Calculated properties

1. tetragonal TaMoN (space group I4̄m2): PBEsol enthalpy of formation -0.78 eV/atom
2. Cs2NaBiI6 (space group Fm-3m): PBE cell volume per atom 49.1 Å³/atom
3. monoclinic GeSSe (space group P2/m): optB88-vdW (remark: without LO-TO splitting) top zone-centre optical mode 324 cm^-1
4. SnTe2 (space group P-3m1): LDA cell volume per atom 29.7 Å³/atom